ZrSiC2 [P3m1], neutral Zr-on-Si antisite (site 1 of 3), 36-atom cell, from the pure elements / GGA-PBEsol (remark: doubtful: it includes the strain energy of another functional's geometry) / E_f -0.78 eV
A15 Nb3Ga, neutral Ga vacancy (V_Ga), 32-atom host supercell, Nb-rich regime / GGA-PBE / E_f 2.92 eV
trigonal HgMgS2 [P3m1, trigonal], neutral S vacancy (V_S) (next to 3 Hg and 1 Mg), 36-atom simulation cell, with respect to the elemental phases / GGA-PBE / E_f 1.41 eV
tetragonal iron trigallide (FeGa3) [P42/mnm, tetragonal], neutral Fe vacancy (V_Fe), 32-atom host supercell, Ga-rich regime / MACE-MPA-0+D3(BJ) (machine-learned potential) / E_f 0.69 eV
trigonal WSSe [P-3m1, trigonal], neutral interstitial Cu atom (Cu_i), 24-atom supercell, +1.5% in-plane biaxial strain, (0001)-oriented in the ordered crystal's frame, pure-element reservoirs / PBE+D3(BJ) / E_f 1.72 eV
rhombohedral HfTaCN [R3m, rhombohedral], neutral C antisite on the N site (C_N), 28-atom simulation cell, with respect to the elemental phases / GGA-PBEsol (remark: doubtful: it includes the strain energy of another functional's geometry) / E_f 1.32 eV
ZnO [R3m], neutral Li interstitial, under +1% of biaxial strain in the (111) plane, 32-atom cell, O-rich / SevenNet-0 (machine-learned potential) / E_f -0.45 eV
W3MoSSe7 [P3m1], neutral Se vacancy (site 2 of 7), 36-atom cell, from the pure elements / r2SCAN+D3(BJ) / E_f 3.19 eV
trigonal Cd2Zn2Se2TeS [P3m1, trigonal], neutral Cd antisite on the Te site (Cd_Te), 32-atom simulation cell, with respect to the elemental phases / PET-OMat-S (machine-learned potential) / E_f 2.83 eV
CuAu-type copper indium diselenide, neutral interstitial O atom (O_i), 32-atom simulation cell, with respect to the elemental phases / r²SCAN / E_f -0.03 eV
Ca2Mg4AsN3 [Cm], neutral As vacancy, 50-atom cell, from the pure elements / GGA-PBE / E_f 2.22 eV
trigonal Al2Cu [P-3m1, trigonal], neutral Al vacancy (V_Al), +2% biaxial strain in the (0001) plane (cubic {111}), 27-atom supercell, Al-rich conditions / SevenNet-l3i5 (machine-learned potential) / E_f 0.78 eV